Computed values

* Ca3AlN3 (Pnma): the study of doping limits (r²SCAN, against HSE06's band edges) p-type Fermi-level pinning energy above the valence-band maximum 0.54 eV, n-type doping limit below the CBM 0.80 eV
* CsLaSe₂ (#166): the study of doping limits (r²SCAN+rVV10, against HSE06's band edges) p-type Fermi-level pinning energy above the valence-band maximum 0.13 eV, n-type doping limit below the CBM -0.59 eV